{"formula": "surface reaction HI* + Cl* → HCl* + I* on the Ru(0001) surface", "xc": "harmonic transition-state theory on RPBE//rev-vdW-DF2", "remark": "a lower minimum lies just before the saddle", "log10 of the forward rate constant in s⁻¹ (200 °C, per site at unit coverages)": 11.2, "log10 of the forward rate constant in s⁻¹ (300 °C, per site at unit coverages)": 11.4, "log10 of the forward rate constant in s⁻¹ (400 °C, per site at unit coverages)": 11.6}
{"formula": "the reaction MoO2Cl2* → MoOCl2* + O* on Mo(110) precovered with 10.7 H per nm²", "case": "1.12 nm² cell", "xc": "harmonic transition-state theory on r2SCAN+rVV10//rev-vdW-DF2", "remark": "the same calculation in rev-vdW-DF2 missed its lab check on clean surfaces' barriers; the layer rearranges into a higher form than its reference, and a lower one may exist; it may split as it lands; may be too fast, as any rise to the separated fragments isn't counted", "log10 of the forward rate constant in s⁻¹ (200 °C)": 10.7, "log10 of the forward rate constant in s⁻¹ (300 °C)": 11.2, "log10 of the forward rate constant in s⁻¹ (400 °C)": 11.5}